{"compound": "LaIr2", "space_group": "Fd-3m", "method": "GGA-PBE", "shear modulus of elasticity [GPa]": 65.8, "Young modulus [GPa]": 175}
{"compound": "CaSn intermetallic", "space_group": "Cmcm", "method": "r2SCAN meta-GGA", "V/N [Å3/atom]": 30.3}
{"compound": "lanthanum silver cadmium chloride LaAgCdCl6", "space_group": "P-3", "method": "r2SCAN+rVV10", "formation energy from the elements [eV atom⁻¹]": -1.83}
{"compound": "Gd3AuO6", "space_group": "P-1", "method": "r2SCAN meta-GGA", "calculated density [g/cm3]": 9.01, "cohesive energy per atom [eV atom⁻¹]": 6.16}